DFT results

compound; space group; system; functional; remark; substitution energy E_sub [eV]
hexagonal Sr2FeGa3; No. 194; Mn_Fe center, 1 in every 6 substituted; SevenNet-0 (machine-learned potential); not the ground state; -0.12
alpha-magnesium silver antimonide; -; Ge_Sb center, 1 in every 8 substituted; HSE06 hybrid DFT; -; 0.85
trigonal discandium carbide; No. 164; Ir_Sc center, 1 in every 18 substituted; vdW-DF; doubtful: it includes the strain energy of another functional's geometry; 0.54
Zr6AuSn; Pm-3; Ga substituting for Sn, 1 in 4; r2SCAN meta-GGA; -; 0.28